[r²SCAN+rVV10] Sn2SeS [P21/m]: conduction-band effective mass = 0.29 m0
[r²SCAN+rVV10] Tm(OH)2Br [P21/m]: conduction-band effective mass = 1.10 m0
[r²SCAN+rVV10] C16H12N2S4 [P-1]: conduction-band effective mass = 3.50 m0
[DFT (r2SCAN)] KZn2(BO3)Cl2 [R32]: conduction-band effective mass = 0.51 m0
[r²SCAN+rVV10] Ca4As2Se [Fd-3m]: conduction-band effective mass = 0.43 m0
[r²SCAN+U] NaTlUCl6 [P-31c]: conduction-band effective mass = 32.00 m0
[DFT (r2SCAN)] MgAl2O4 spinel [Fd-3m]: conduction-band effective mass = 0.40 m0
[r²SCAN+U+rVV10] RbTl2MoBr8 [P2/m]: conduction-band effective mass = 1.90 m0